Calculated properties

B2GP-PLYP-D3(BJ)//ωB97X-D3(BJ) run on gas-phase dissociative electron attachment e⁻ + BMe2(SiCl3) → BMe(SiCl3)⁻ + CH3 (remark: not checked against measurements) finished: thermochemical threshold Eth(0 K) = 2.79 eV
PBEsol run on rutile-structured TiO2, (110) film at +2% biaxial strain, space group Ima2, the ideal rutile cell's axes a ≤ b (remark: not checked against measurements; functionals disagree on how polar it is; undoped rutile TiO2 comes out much too soft) finished: site-averaged Ti polar displacement δa = 0.000 angstrom, mean polar off-centring of titanium along the b axis = 0.000 angstrom, average polar displacement of Ti along c = 0.042 angstrom
PBEsol + Boltzmann transport with a constant mean free path run on Li2CdPb [Fm-3m], r2SCAN-relaxed structure (remark: not checked against measurements) finished: orbital magnetoresistance with the field perpendicular to the current (three-axis average, field × mean free path = 100 T nm) = 1.2 %, orbital magnetoresistance with the field perpendicular to the current (three-axis average, field × mean free path = 1000 T nm) = 39 %, longitudinal Lorentz-force magnetoresistance Δρ/ρ0 (three-axis mean, B × mean free path = 100 T nm) = 0.84 %, longitudinal Lorentz-force magnetoresistance Δρ/ρ0 (three-axis mean, B × mean free path = 1000 T nm) = 19 %
r2SCAN+rVV10 run on one Sn atom on free-standing pristine monolayer 1H-MoTe2, where it lands finished: QB(Sn) = 0.15 e, atomic moment of tin by Hirshfeld analysis = 1.36 μB, total magnetic moment = 2 μB, r_min(Sn–Te) = 2.83 angstrom
scalar-relativistic LDA run on single gas-phase pair of neutral Lu and Ir atoms, vs. Ecm, classical scattering on the repulsive part of V(r), lowest state found (remark: not checked against measurements) finished: transport cross-section σtr at E = 100 eV = 4.93 Å², transport cross-section σtr at E = 300 eV = 3.43 Å², transport cross-section σtr at E = 1000 eV = 2.11 Å², transport cross-section σtr at E = 3000 eV = 1.26 Å²
r2SCAN ΔSCF on r2SCAN+rVV10 geometries run on Ru(0001), with a quarter layer of O in hcp hollows (2×2), surface O atom (bonded to 3 Ru; level with the surface's top heavy atom; one of 4 alike) finished: O 1s core-electron binding energy (CEBE) from EF on a scale anchored to one measured line = 530.12 eV
ωB97M-V/SMD//B3LYP-D4 with no outer waters run on Pd(C3H4N2)(H2O)3²⁺ (aq), square planar, singlet, ligand bound by 1 ring N, protonated at ring N; ligand, in any protonation state: pyrazole finished: Pd IAO atomic charge = 1.04 e, intrinsic atomic orbital charge on the pyrazole ligand = 0.33 e, ⟨q_IAO⟩ of the H₂O ligands = 0.21 e, q_IAO(most positive H) = 0.457 e
ωB97M-V/C-PCM//B3LYP-D4 run on scission of the Si-N bond of SiF3-N(SiH3)2 (a Si3N4 model cluster) by OH⁻ in aqueous solution, 1 M etchant, 3 more waters treated explicitly, associative channel (remark: this method missed its lab check; the change with temperature is unreliable; ωB97M-V's Si-N barriers are far below those from measured etch rates) finished: decadic logarithm of the Eyring–Polanyi rate per bond in s⁻¹ at 80 °C with etchant at 1 mol dm⁻³ = 0.1
ωB97M-V/C-PCM//B3LYP-D4 run on H2O + SnH3(GeH3) reaction yielding GeH3(OH) + SnH4 in water, 1 mol dm⁻³ in pure water, undissociated forms, no explicit solvent (remark: checked against only a few measurements) finished: Gibbs free energy of reaction at 25 °C = 17.3 kJ/mol
PBE0-D3(BJ) run on gaseous SbH2 finished: Sb-H internuclear separation (center-ligand) = 1.712 angstrom, IAO charge on the central Sb = 0.17 e, Q_Bader of the central Sb = 0.66 e
r2SCAN run on alpha-quartz SiO2 [P3221], B on Si's site next to N on O's site, charge +1, C1 symmetry, local vibrational mode: the 2nd highest of 3 (remark: its lab check passed, but had no case like this; may lie within the host's longitudinal optical band) finished: harmonic vibrational wavenumber = 1293 1/cm, ω_harm (defect B: ¹¹B → ¹⁰B) = 1313 1/cm, harmonic vibrational frequency with the defect's ¹⁴N replaced by ¹⁵N = 1291 1/cm
ωB97M-V//ωB97X-D3(BJ) run on the gas-phase dissociation Si(nPr)(OMe)2⁺ → Si(nPr)(OMe)⁺ + OCH3 (remark: not checked against measurements) finished: fragmentation energy at 0 K = 5.20 eV
HSE06 on r2SCAN geometries run on amorphous In-Ga-Zn oxide (In:Ga:Zn = 5:1:6), Ga atom (bonded to 4 O at 1.83 to 1.90 Å), defect-free, quenched sample 3 (remark: such values missed their lab check; a learned potential made the glass) finished: ⁷¹Ga QCC (C_Q) = 17.6 MHz
rev-vdW-DF2 run on reaction NO* → N* + O* on Mo/N-terminated β-Mo2N(001) finished: N-O separation at the saddle point for the dissociating bond = 1.79 angstrom, ν‡ (magnitude of the imaginary frequency, fixed slab) = 427 1/cm, net Bader charge of the adsorbate at the transition state = -1.52 e, ΔZPE‡ (forward) = -0.05 eV
r2SCAN run on 3C-SiC (F-43m) with Al on 0.926% of the C sites (4.5×10²⁰ cm⁻³), periodic array of neutral dopants, at the undoped r2SCAN lattice, no spin-orbit coupling (remark: not checked against measurements) finished: Al contribution to the conduction band minimum = 1.0 %, spin splitting at the bottom of the conduction band (E_minority − E_majority) = 0.007 eV
RPBE//rev-vdW-DF2 run on the reaction CN* → C* + N* on Al-terminated θ-CuAl2(001) (remark: not checked against measurements; the surface itself rearranges) finished: ΔEr (each adsorbed species calculated separately) = -0.79 eV
r2SCAN ΔSCF on r2SCAN+rVV10 geometries run on bare RuAl(110), Cl atom (in Cl3Hf; bonded to Hf; Cl-Hf 2.38 Å) of reacted HfCl4 (split into Cl3Hf (on Al and Ru) and Cl (on Al and Ru)), coverage 1.00 per nm² (remark: its lab check passed, but had no case like this; other products may be lower) finished: Cl 2p3/2 core-electron binding energy (CEBE) from EF on a scale anchored to one measured line = 198.61 eV
LAK on r2SCAN geometries run on amorphous In-Ga-Zn oxide (In:Ga:Zn = 2:2:1), Ga atom (bonded to 4 O; to 5 O without the defect; 2.52 Å from the defect) at interstitial H (charge +1; as a hydroxyl; nearest metals Ga at 2.5 Å, In at 2.7 Å, Ga at 2.8 Å, Zn at 2.8 Å and In at 2.9 Å) (remark: such values missed their lab check; a learned potential made the glass) finished: ⁷¹Ga QCC (C_Q) = 16.2 MHz
ωB97M(2) with measured sublimation enthalpies and rev-vdW-DF2's formation energy of the solid run on reaction Ti(N(CH3)2)2Cl2(g) + 11/3 [Al(CH3)2Cl]2(g) + 9/2 H2(g) → Al3Ti(s) + 11/3 Al(CH3)Cl2(g) + 2/3 AlCl3(g) + 2 CH3NCH2(g) + 11 CH4(g) (remark: the same calculation in ωB97M-V missed its lab check) finished: ΔrH(298 K) = 0.95 eV
LDA on r2SCAN+rVV10 geometries run on Pca2_1 ZrO2 (001) slab in vacuum (6 cation layers), polar axis c, 1×2 cell, with 2 × (OH⁻ added on the positive face and H⁺ added on the negative face), doped with 1 Al for Zr and 1 interstitial H per 53 Å² cell, dopants in the outermost cation layer at the polarization's positive face (remark: the same calculation in r2SCAN+rVV10 missed its lab check) finished: Al segregation energy ΔE_seg (mid-film reference, negative when energetically preferred) = -1.302 eV per Al
r2SCAN+rVV10 run on NH3 on AlN(0001) with F:top-Al = 3:4, molecular adsorption, coverage 1.00 nm⁻² (remark: the slab has an unscreened polarization field; a bond of the surface opens) finished: length of the shortest adsorbate-to-surface N-Al bond = 1.95 angstrom, d_min(H···F) for N-H···F hydrogen bonds donated by the adsorbate = 1.94 angstrom, largest change in d(N–H) from the free to the adsorbed molecule = 0.014 angstrom
PBEsol run on wurtzite AlN with Ca on 16.7% of the cation sites and Zr on 16.7% of the cation sites, (0001) film at -1% biaxial strain, one quasi-random Al32Ca8Zr8N48 cell (remark: the same calculation in r2SCAN+rVV10 missed its lab check) finished: ε∞ (E ⊥ c) = 5.60, electronic contribution-only relative permittivity ε∞,33, 3 ∥ c = 5.79
r2SCAN-D4//ωB97X-D3(BJ) run on reaction OsO2F2(g) → OsOF2(g) + O(g) (remark: not checked against measurements) finished: 0 K bond dissociation energy = 5.18 eV
one-shot HSE06 on r2SCAN+rVV10 orbitals and geometries run on free-standing (01-12)-cut membrane of corundum-structured Ga2O3 (R-3c) comprising 8 cationic layers, Miller indices referred to a 5.0 × 5.0 × 13.4 Å cell, 1 H2O adsorbed per 27 Å² surface cell on each side (remark: not checked against measurements; sensitive to the arrangement of H; the k-mesh can miss a band edge) finished: E_vac − E_CBM(bulk) averaged over both faces = 3.26 eV
PBEsol run on Rh [Fm-3m], substitutional Mg on the Rh site at the 1/2⟨110⟩ 60° dislocation, slip vector 1/2⟨110⟩ on (111), line sense along ⟨110⟩, one defect per 8.0 Å of dislocation length finished: bulk value of the shortest Mg bond length = 2.68 angstrom, Löwdin atomic charge on Mg (bulk) = 1.16 e
r2SCAN run on amorphous In-Ga oxide (In:Ga = 3:1), In atom (bonded to 6 O; 3.53 Å from the defect) at an O vacancy holding one H (charge -1; as H on metal; the missing O was bonded to 3 In and 1 Ga; nearest metals In at 2.0 Å, Ga at 2.1 Å, In at 2.5 Å, In at 3.3 Å and In at 3.6 Å) (remark: not checked against measurements; a learned potential made the glass; it may ionize in a larger cell; metals trap two of the electrons, and in HSE06 such forms are almost never as stable as charge +1; includes a lasting rearrangement of the glass; without the cell's charged background, about 0.2 eV higher per unit of positive charge; with the core hole its sign may differ) finished: initial-state In 1s binding energy relative to the average for indium in the defect-free film = -0.40 eV, initial-state contribution to the In 1s binding energy shift, referenced to the same atom with no defect present = 0.18 eV
r2SCAN run on ZnInGaO4 [R3m], point defect Al_Zn finished: net atomic charge of Al from Bader analysis, defect charge state +1 = 2.57 e
RPBE//rev-vdW-DF2 run on reaction Hf(HN(CH3)2)(N(CH3)2)2(NH)* → Hf(N(CH3)2)2(NH)* + HN(CH3)2* on Hf/N-terminated HfN(100) (remark: this method puts whole depositions too far uphill; the program warned about an electronic state) finished: ΔEr (each adsorbed species calculated separately) = 0.18 eV
scalar-relativistic Hartree-Fock run on an isolated pair of neutral Ca and Ga atoms, lowest electronic state found, relative to the separate atoms (remark: not checked against measurements) finished: interaction energy at a separation of 0.2 Å = 11425.5 eV, interaction energy at a separation of 0.25 Å = 6965.5 eV, interaction energy at a separation of 0.3 Å = 4495.5 eV, interaction energy at a separation of 0.35 Å = 3064.4 eV, interaction energy at a separation of 0.4 Å = 2189.6 eV, interaction energy at a separation of 0.45 Å = 1605.8 eV
HSE06 on r2SCAN geometries run on In-Zn-O in the amorphous phase (In:Zn at. ratio 1:2), O atom (bonded to 2 In and 2 Zn; 2.86 Å from the defect) at an O vacancy holding two H (charge +2; as one H on metal and a hydroxyl; the missing O was bonded to 2 In and 2 Zn; nearest metals Zn at 2.0 Å, In at 2.1 Å, In at 2.6 Å, Zn at 3.0 Å and Zn at 3.0 Å) (remark: such values missed their lab check; a learned potential made the glass) finished: ¹⁷O QCC (C_Q) = 2.18 MHz
r2SCAN run on Ge [Fd-3m], constant hydrostatic P = −2 GPa, (111)[11-2] shear, other σij relaxed, stress and strain referenced to the state under P alone finished: smallest germanium–germanium separation at maximum stress between atoms that were neighbours at zero strain = 2.47 angstrom, length of the longest original Ge–Ge bond at the stress maximum = 2.56 angstrom
rev-vdW-DF2 run on CH3C(CH)O/CoSi2(111) (Si-terminated) finished: d(C_ads–Si_surf), shortest = 1.98 angstrom, d(C_ads–Co_surf), shortest = 2.04 angstrom, d(O_ads–Si_surf), shortest = 1.77 angstrom, longest C–H bond in the adsorbed species = 1.10 angstrom, maximum C–C bond distance in the adsorbate = 1.49 angstrom, r(C–O) within the adsorbate = 1.32 angstrom